First-principles data

Calculations on a v_O-S_O pair in β-Ga₂O₃ (3-fold Ga-coordinated O site (mean distance 1.91 Å) and 3-fold Ga-coordinated O site (mean distance 1.91 Å), total magnetic moment 1 μB for q = +1 and 0 μB for q = 0, metastable configuration for q = 0) with DD-r²SCAN (remark: one charge is never the lowest (negative U)) yield a (0/+) level relative to the valence band maximum of 3.80 eV and a (0/+) level's depth below the conduction band minimum of 1.75 eV. Calculations on SiH₃ adsorbed on Si-terminated NiSi₂(111) precovered with 13.0 Ni per nm² (surface cell area 1.15 nm²) with r²SCAN+rVV10//rev-vdW-DF2 (remark: the same calculation in rev-vdW-DF2 missed its lab check on clean surfaces) yield a formation energy w.r.t. SiH₄(g) + H₂(g) of -2.27 eV and a change in E_ads with respect to the pristine surface (positive = less strongly bound) of -1.51 eV.